Calculated properties

Compound; System; Method; Remark; Mean bond length ⟨r⟩ of the stretching bonds [Å]; Interatomic force constant along the bond axis, from the Cartesian Hessian [eV/Å²]; H···N hydrogen bond distance [Å]
amorphous SiO2 with 4.1 OH per nm²; "band of the O-H stretch of hydrogen-bonded OH bonded to Si (the 3rd highest in wavenumber of 3 such; one mode per cell) at the reacting site after the step O-H* + SiMe3(NEt2) → O-SiMe2(NEt2)* + CH4, 1.5 nm² cell"; r²SCAN+rVV10; "one small patch, and a learned potential made the glass; the product may have lower forms"; 1.009; 29.7; 1.75